Computed values

## CaAuBi₂ (P4/nmm), (100) surface plane, t_film = 11.7 Å
r2SCAN+SOC results
vacuum work function: 3.86 eV